According to r2SCAN+rVV10 shifted to the HSE06 gap, KIn2Sn2Cl7 in Imm2 has a long-wavelength index of refraction of 2.15, an electronic dielectric constant of 4.64, a refractive index n (λ = 589 nm) of 2.39, a Δn(λ → ∞) of 0.052, an optical birefringence at 589 nm of 0.061 and a direct absorption edge (α = 1 μm⁻¹) of 2.45 eV.